First-principles data

hybrid DFT (HSE06) run on BiCrO4 (P21/c) finished: sizes of the largest moments within atomic spheres (Cr) = 0.79 μB
r2SCAN+rVV10 run on C14H13NOS (P21) finished: electron density of states mass = 13 m_e, effective density of conduction states at 300 K = 1.2e+21 per cm³, distance to the next conduction band = 0.00 eV, hole mass = 10 m_e, hole density of states mass = 7.7 m_e, effective density of valence states at 300 K = 5.4e+20 per cm³
r2SCAN+U run on PbNiCr2O8 (P-3m1, No. 164) finished: electron mass (in the ab plane) = 1.7 m_e, electron mass (along c) = 30 m_e
DFT (r2SCAN) run on La3CuO6 (P2/m, No. 10) finished: distance to the next valence band = 0.24 eV
DFT (r2SCAN) run on ScMgCu2Ga2 (P-3m1, No. 164) finished: mean Bader basin volume (Sc) = 11.1 Å³, mean Bader basin volume (Mg) = 6.1 Å³, mean Bader basin volume (Cu) = 18.6 Å³, mean Bader basin volume (Ga) = 20.8 Å³
DFT (r2SCAN) run on ErCoC2 (Amm2, No. 38) finished: elastic constant (C11) = 242 GPa, elastic constant (C12) = 82.1 GPa, elastic constant (C13) = 101 GPa, elastic constant (C22) = 433 GPa, elastic constant (C23) = 190 GPa, elastic constant (C33) = 358 GPa
DFT (r2SCAN) run on MnAu5Al (P4/mmm) finished: volume = 17.6 Å³/atom
DFT (r2SCAN) run on Sc2TiZn3 (P4/mmm, No. 123) finished: permittivity at 633 nm (ε1) = 2.3, permittivity at 633 nm (ε2) = 18